| formula | space group | case | expt. | functional | result |
|---|---|---|---|---|---|
| hexagonal GeMn3 | P6_3/mmc | - | a = 5.347 Å (D0_19, composition Mn3.4Ge) | r2SCAN | cell parameter a 5.452 angstrom; lattice constant c 4.384 angstrom; mass per unit volume 6.988 g/cc; mean distance to the closest neighbouring atom 2.687 angstrom; shortest Mn–neighbor distance in the first coordination shell 2.687 angstrom; longest Mn bond length in the first coordination shell 2.760 angstrom |
| SrAl2S4 | I422 | +1.6% biaxial strain in the (110) plane | - | r2SCAN | cell parameter a 7.516 angstrom; lattice constant c 5.989 angstrom; mass per unit volume 2.650 g/cc; mean distance to the closest neighbouring atom 2.397 angstrom; shortest Sr–neighbor distance in the first coordination shell 3.176 angstrom; longest Sr bond length in the first coordination shell 3.216 angstrom |